Q: What does r²SCAN give for F (interstitial) at the (110) NiAl // (0001) Ru coincidence interface (one impurity atom per 0.93 nm² at the lowest-energy interstitial site, commensurate at 8:15 surface unit cells, relative rotation 30°, Ru slab under -0.2% and -2.2% strain) (remark: not checked against measurements; an idealized interface, with no sites tried inside the Ru)?
A: The segregation energy relative to an interstitial site in bulk NiAl (negative = favourable) is -0.85 eV.

Task: estimate the RPBE result for NiAl(110) / TaN(0001) (WC type, Ta-terminated) coincidence interface containing interstitial C (1 solute per 1.51 nm², 13:20 surface unit cell match, twist angle 16.1°, TaN strain 1.5% and -0.6%) (remark: not checked against measurements; an idealized interface, with no sites tried inside the TaN).
Answer: segregation energy of the most favorable segregation site, with respect to an interstitial site in bulk NiAl (negative for binding) -2.83 eV

Task: estimate the r²SCAN result for interstitial F at the Σ7 (321)[-111] symmetric tilt grain boundary in CsCl-type NiAl (energetically preferred interstitial position, 0.92 nm² of boundary area per solute atom) (remark: not checked against measurements).
Answer: segregation energy relative to an interstitial site in bulk NiAl (negative = favourable) -1.88 eV

Task: estimate the RPBE result for interstitial H at the coincidence interface of NiAl(110) with bcc Ta(110) (one solute atom per 0.70 nm², matched at 2:3 surface cells, rotated by 0°, Ta strained by 0.1% and 0.1%) (remark: not checked against measurements; an idealized interface, with no sites tried inside the Ta).
Answer: segregation energy of the most favorable segregation site, with respect to an interstitial site in bulk NiAl (negative for binding) -0.99 eV

Task: estimate the RPBE result for interstitial H at the coincidence interface of NiAl(110) with O-terminated α-quartz SiO2(0001) (1 solute per 1.74 nm², 15:8 surface unit cell match, twist angle 30°, SiO2 strain 2.9% and 0.8%) (remark: not checked against measurements; an idealized interface, with no sites tried inside the SiO2; the partner has distorted).
Answer: segregation energy of the most favorable segregation site, with respect to an interstitial site in bulk NiAl (negative for binding) -1.29 eV